Crystal & Symmetry & Case & Theory & Energy gap Eg in r2SCAN+U (Hubbard parameter computed with the same functional, without V) [eV] \\
\hline
LiMnBr3 & P6322 & element: Mn & r²SCAN+U (U by linear response) & 4.15 \\